According to r²SCAN, an H atom (neighbours Zn at 1.68 Å (which has 4 O), Ga at 2.11 Å (5 O); nearest O at 2.34 and 2.36 Å) with the most spin in its sphere at interstitial H (charge 0; as H on metal; nearest metals Zn at 1.7 Å, Ga at 2.1 Å, Ga at 2.6 Å, In at 2.9 Å and In at 3.3 Å) in melt-quenched amorphous InGaZnO4 (quench rate 3 K/ps) (remark: a learned potential made the glass; the structure isn't a minimum in HSE06; this form is never the stable one in HSE06) has a ¹H isotropic hyperfine coupling constant of 807 MHz, a ¹H HFCC (smallest-magnitude principal component) of 804 MHz, a second-strongest principal hyperfine coupling to the hydrogen-1 nucleus of 806 MHz and a largest-magnitude principal value of the ¹H hyperfine tensor of 811 MHz.
According to r2SCAN+rVV10, the reaction O-H* + MoCl5 → O-MoCl4* + HCl on Cu2O(100) slab with 5.6 bridge-bonded OH per nm² (native Cu oxide model) (surface cell area 1.43 nm²) has a q_Bader of the reacting O atom at the transition state of -1.14 e, a q_Bader of the reacting H atom at the transition state of 0.42 e, a q_Bader of the reacting Mo atom at the transition state of 1.95 e and a q_Bader of the reacting Cl atom at the transition state of -0.44 e.
According to PBEsol on r2SCAN geometries, slip by 1/2[1-10] on (111) in cubic aluminum phosphide (AlP) in F-43m (glide-set slip) (remark: not checked against measurements) has an unstable stacking fault energy γ_usf with relaxation only normal to the slip plane of 4144 mJ/m².
According to detailed balance with unit sticking on r2SCAN+rVV10//rev-vdW-DF2, CH3C(CH2)OH adsorbed on Al-terminated RuAl(100) (remark: the same calculation in rev-vdW-DF2 missed its lab check on binding energies) has a log10(k_des/s⁻¹) at 200 °C of 4.6, a log10(k_des/s⁻¹) at 300 °C of 6.9 and a log10(k_des/s⁻¹) at 400 °C of 8.5.
According to r²SCAN, Fe_Al in monoclinic YAl3N4 in Cm (ordered-alloy cell, site 2a, N coordination number 4, mean interatomic distance to these N atoms 1.96 Å) has a shortest Fe–N bond length, q = +3 of 1.75 Å, a Fe off-site displacement, q = +3 of 0.12 Å, a shortest Fe–N bond length, q = +2 of 1.82 Å, a Fe off-site displacement, q = +2 of 0.11 Å, a shortest Fe–N bond length, q = +1 of 1.87 Å and a Fe off-site displacement, q = +1 of 0.04 Å.
According to HSE06 on r2SCAN geometries, a Zn atom (bonded to 4 O; 2.34 Å from the defect) at interstitial H (charge -1; as a hydroxyl; nearest metals Zn at 2.3 Å, In at 2.5 Å, In at 2.8 Å, Zn at 2.8 Å and Ga at 3.1 Å) in non-crystalline In–Ga–Zn oxide with [In]:[Ga]:[Zn] = 1:1:2 (remark: such values missed their lab check; a learned potential made the glass; it may ionize in a larger cell; metals trap two of the electrons, and in HSE06 such forms are almost never as stable as charge +1; includes a lasting rearrangement of the glass) has a nuclear quadrupole coupling constant C_Q of ⁶⁷Zn of -8.0 MHz.
According to transition-state theory on ωB97M-V//r2SCAN+rVV10, 3-hexyne adsorbed on β-Si3N4(0001) with 6.0 OH and 6.0 NH per nm² (1.50 nm² cell) (remark: not checked against measurements; the slab has a lower form) has an Arrhenius activation energy of molecular desorption at 250 °C of 0.58 eV, a log10 of the rate coefficient for molecular desorption in s⁻¹ at 150 °C of 10.0, a log10 of the rate coefficient for molecular desorption in s⁻¹ at 250 °C of 11.3, a log10 of the rate coefficient for molecular desorption in s⁻¹ at 350 °C of 12.2 and a log10 of the rate coefficient for molecular desorption in s⁻¹ at 450 °C of 12.8.
According to r²SCAN, Ge on Ga's site next to a vacancy of N in wurtzite GaN in P63mc (charge 0) (remark: the vacancy's electrons may be shared out unevenly) has a ⟨q_Bader⟩ over 3 Ga atoms at 2.4 Å from the defect centre of 1.22 e, a ⟨q_Bader⟩ over 3 N atoms at 2.5 Å from the defect centre of -1.60 e, a ⟨q_Bader⟩ over 5 N atoms at 3.2 Å from the defect centre of -1.59 e, a Bader charge of one N atom 3.3 Å from the defect center of -1.59 e and a ⟨q_Bader⟩ over 3 Ga atoms at 3.3 Å from the defect centre of 1.61 e.